{"compound": "NH₂/NH-terminated β-Si₃N₄(101̄0) (4.5 NH₂/nm², 4.5 NH/nm²)", "system": "etch step (*N)3Si(NH2) + HF(g) + HF(g) → (*N)2SiF(NH2) + *NH + HF(g) (HF breaking the Si-N back bond, with a second HF as the proton's relay), computational cell spanning 1.32 nm² in the surface plane", "method": "RPBE//r2SCAN+rVV10", "remark": "not checked against measurements", "reaction energy (from the separated reactants to the separated products) [eV]": -0.10, "reaction energy (from the separated reactants to the separated products, at the best site found) [eV]": -0.45, "reaction energy (from the separated reactants to the adsorbed products, before desorption) [eV]": -0.68}
{"compound": "Pmmn Cu3Al(100) with one adsorbed F atom per cell", "system": "92 Å² surface cell, with the a axis shorter than b", "method": "r2SCAN + Boltzmann transport", "remark": "this method missed its lab check on pure metals", "diffuseness 1 - p of electron scattering (share of drift momentum lost, 0 if specular)": 0.247, "added resistivity times thickness per surface of a thick film (averaged over current directions) [μΩ cm nm]": 4.13, "added resistivity times thickness per surface of a thick film (current along [001]) [μΩ cm nm]": 3.93, "added resistivity times thickness per surface of a thick film (current along [010]) [μΩ cm nm]": 4.33, "diffuse-scattering cross-section per defect [Å²]": 13.0, "rise in resistivity times thickness over the clean surface's, scaled to one defect per nm² [μΩ cm nm]": 2.18}
{"compound": "H-covered Si(111)", "system": "reaction SiHSiH3(g) + H* → SiH2(SiH3)* (insertion in a surface bond) at a surface Si atom, 1.15 nm² cell", "method": "r2SCAN+rVV10", "remark": "a structure isn't fully relaxed", "zero-point correction to the reaction energy (from the separated reactants to the product) [eV]": 0.12}
{"compound": "methanol/Ti(0001) adsorption system with a clean substrate surface", "system": "molecularly adsorbed at 0.84 per nm²", "method": "rev-vdW-DF2", "remark": "the same calculation in r2SCAN+rVV10 missed its lab check; the program warned about an electronic state; at best metastable, as a reacted form is lower in r2SCAN+rVV10", "adsorption energy (negative if bound) [eV]": -1.04}
{"compound": "t-phase ZrO₂ (space group P42/nmc) with 3.12 cation% Zn and 3.12 cation% Mo", "system": "cell and ions relaxed to zero stress, single Zr₃₀ZnMoO₆₄ SQS cell", "method": "r2SCAN+rVV10", "remark": "not checked against measurements", "shortest edge of the pseudocubic cell [Å]": 5.081, "middle edge of the pseudocubic cell [Å]": 5.081, "longest edge of the pseudocubic cell [Å]": 5.203}
{"compound": "wurtzite ZnO", "space_group": "P63mc", "system": "Ti on Zn's site, charge +2, no free-carrier scattering, 1e20 defects/cm³", "method": "HSE06 (partly with r2SCAN force constants) + T-matrix and Boltzmann transport", "remark": "the same calculation in r2SCAN missed its lab check on dopants that give free carriers; the defect's scattering is probably a little low", "mean phonon-defect scattering rate (1.5 THz) [ns⁻¹]": 1.2, "mean phonon-defect scattering rate (2 THz) [ns⁻¹]": 3.8, "mean phonon-defect scattering rate (3 THz) [ns⁻¹]": 39, "mean phonon-defect scattering rate (4 THz) [ns⁻¹]": 59}
{"compound": "oxygen-deficient Al-doped rutile TiO₂ (2 Ti-site Al and 1 O vacancy in 16 f.u.)", "system": "lowest arrangement found, stress-free, space group Fmm2", "method": "DD-PBE0 on r2SCAN+rVV10 geometries", "remark": "not checked against measurements", "calculated band gap [eV]": 3.30}
{"compound": "otherwise Cl-covered Si(001)-2×1 with rebonded SB steps", "system": "reaction Cl* + H* → HCl(g) (recombinative desorption) at two neighbouring rebonded atoms at a step's foot (Ge-Cl and Ge-H), 4.73 nm² cell", "method": "HSE06-D3(BJ)//r2SCAN+rVV10 with a CCSD(T) cluster correction", "remark": "not checked against measurements; a state with two lone dangling bonds may have a lower, spin-polarized form", "reaction energy (to the adsorbed products, before desorption) [eV]": 1.91}
{"compound": "intermediate of the gas-phase protolysis Ir(acac)(cod) + HI → Ir(cod)I + Hacac", "system": "singlet, whose only reacting bonds are the old Ir-O and the new Ir-I, off the path; Hacac: acetylacetone (enol), acac: acetylacetonate, cod: 1,5-cyclooctadiene", "method": "r2SCAN-D4//ωB97X-D3(BJ)", "remark": "not checked against measurements", "enthalpy at 298 K relative to the separated reactants [kJ/mol]": -94.6}
{"compound": "oxygen interstitial close to the amorphous HfO₂/amorphous In₃GaZn₂O₈ interface", "system": "5.9 Å into the amorphous HfO2 from interface 1, bonded to 2 Hf + 1 O at charge +2, bonded to 3 Hf at charge -2, Fermi level at the VBM of amorphous In3GaZn2O8, against O2 molecules", "method": "r2SCAN", "remark": "one site in one model; not checked against measurements", "formation energy (charge +1) [eV]": 2.67, "formation energy (charge 0) [eV]": 0.48, "formation energy (charge -1) [eV]": 1.17}
{"compound": "clean NiAl(110) surface", "system": "Si atom (bonded to 2 H, and to 2 Ni of the surface) of intact adsorbed SiH2I2, at a coverage of 1.08/nm²", "method": "RPBE ΔSCF on r2SCAN+rVV10 geometries", "remark": "its lab check passed, but had no case like this; partly dissociated, with a bond stretched by over 18%", "core-level Si 2p3/2 binding energy (from the Fermi level, calibrated to one measured line) [eV]": 100.19}
{"compound": "amorphous ternary oxide containing indium and zinc in a mole ratio of 1 to 3", "system": "Zn atom (bonded to 4 O; 3.93 Å from the defect) at an O vacancy (charge +2; the missing O was bonded to 1 In and 3 Zn; nearest metals In at 2.1 Å, Zn at 2.3 Å, Zn at 2.7 Å, Zn at 3.1 Å and Zn at 3.2 Å)", "method": "r2SCAN", "remark": "such values missed their lab check; a learned potential made the glass", "quadrupole coupling C_Q of ⁶⁷Zn [MHz]": 13.8, "field-gradient asymmetry η": 0.81}